Calculated properties

We ran r2SCAN meta-GGA on ZrSnSiO6 (C2/m) and found that its E_f is -2.86 eV/atom.
When Co2GeTe5 (Pnnm) (no spin) is calculated with r²SCAN+rVV10, the volume is 23.7 Å³/atom.
When Ge3MoSe6 (P3m1) is calculated with r²SCAN+rVV10, the volume is 23.3 Å³/atom.
When the (0001) surface of As2Se3 (R-3m) is calculated with r²SCAN+D4, the valence band maximum below the vacuum level is 5.40 eV.
When ScC3Bi4 (P3m1) is calculated with r²SCAN+rVV10, the E_f is -0.07 eV/atom.
When BaFe2P4 (I4/mmm) (double counting: fixed, bands: pbesol, kelvin: 600) is calculated with PBEsol+DMFT at 600 K with a fixed double counting, the percentage of magnetic-ion-derived states at the poorer edge of the DMFT gap Eg, reported as 0 if Eg is zero or set by a wide band is 0.00 %.
We ran r²SCAN+U+rVV10 on FeTiSnO6 (P2_1/c) and found that its D_calc is 5.10 g/cc and its energy relative to competing phases is 81 meV atom⁻¹.
We ran r2SCAN meta-GGA on Hf2Ti3Co2Pd13 (P4/mmm) and found that its volume is 14.8 Å³/atom.
We ran r²SCAN+U on Cu3GaO6 (Ibca) and found that its volume is 9.9 Å³/atom.
We ran r2SCAN meta-GGA on NiSbAs (Pbca) and found that its D_calc is 7.69 g/cc, its energy relative to competing phases is 10 meV atom⁻¹, its atomization energy per atom is 3.58 eV/atom and its total DOS at the Fermi energy is 0.21 per eV per atom.
We ran r²SCAN+rVV10 on HfP2Se7 (Fmmm) and found that its D_calc is 4.98 g/cc, its energy relative to competing phases is 259 meV atom⁻¹, its atomization energy per atom is 3.52 eV/atom and its total DOS at the Fermi energy is 0.15 per eV per atom.
When Mg2Sc3TiS8 (R-3m) is calculated with HSE06 hybrid DFT, the computed direct gap Eg^dir is 2.10 eV, the D_calc is 2.73 g/cc and the energy relative to competing phases is -1 meV atom⁻¹.
We ran r²SCAN+rVV10 on Ni2Au2Se5 (R-3m) and found that its E_f is -0.13 eV/atom.
When Ag2Bi2O3 (Pm) is calculated with r²SCAN+rVV10, the D_calc is 9.17 g/cc, the energy relative to competing phases is 73 meV atom⁻¹ and the atomization energy per atom is 3.74 eV/atom.
We ran r2SCAN meta-GGA on MgSe (P4/nmm) and found that its electronic part of the relative permittivity at the r²SCAN level is 4.69. Experiment gives MgSe (rock salt, Fm-3m) an electronic permittivity of 5.9.
When RbKAuBi (Pbcm) is calculated with r²SCAN+rVV10, the D_calc is 6.06 g/cc, the energy relative to competing phases is 0 meV atom⁻¹ and the atomization energy per atom is 2.50 eV/atom.